First-principles data

In4AsP3 [P-43m] was studied in BSE on r2SCAN, where its X-ray linear dichroism (XLD) at the phosphorus K edge equals 0.00 Mb and its E_CBM − E_peak for the first P K-edge XANES peak (BSE) equals -1.5 eV.